Simulation summary

Task: estimate the DFT (r2SCAN) result for Sb replacing Bi (Sb_Bi) in Bi2La4AsN2 in C2/m, monoclinic (1 out of 6).
Answer: lattice constant a 16.43 Å, lattice constant b 4.242 Å, lattice constant c 9.242 Å, mean distance from the doped site to its nearest neighbour 2.868 Å and change in volume per atom -0.361 %